PET-OMat-S (machine-learned potential) run on tetragonal AgCoP (space group P4/nmm) finished: minimum optical phonon frequency ω_min at the Γ point (imaginary modes negative) = 72.44 1/cm
rVV10 run on monoclinic Zr2HfNbSe8 (space group C2/m) finished: minimum optical phonon frequency ω_min at the Γ point (imaginary modes negative) = 57.61 1/cm
r²SCAN run on tetragonal Ir2CuZn (space group P4mm), -1.5% axial strain in the [100] direction finished: minimum optical phonon frequency ω_min at the Γ point (imaginary modes negative) = 106.1 1/cm
MACE-MPA-0 (machine-learned potential) run on rhombohedral Ga3BP4 (space group R3m) finished: minimum optical phonon frequency ω_min at the Γ point (imaginary modes negative) = 65.58 1/cm
LDA run on hcp Au (space group P63/mmc), -1% uniaxial strain along [11-20] finished: minimum optical phonon frequency ω_min at the Γ point (imaginary modes negative) = 32.31 1/cm
r2SCAN+D3(BJ) run on Ag2TeI6 (space group R-3) finished: minimum optical phonon frequency ω_min at the Γ point (imaginary modes negative) = 21.61 1/cm
PBEsol run on tetragonal TaNbCu3Al3 (space group P4mm), (001)-plane biaxial strain: -1.5% finished: minimum optical phonon frequency ω_min at the Γ point (imaginary modes negative) = 113.1 1/cm
HSE06 run on tetragonal AgNi2VS4 (space group P-42m) finished: minimum optical phonon frequency ω_min at the Γ point (imaginary modes negative) = -163.5 1/cm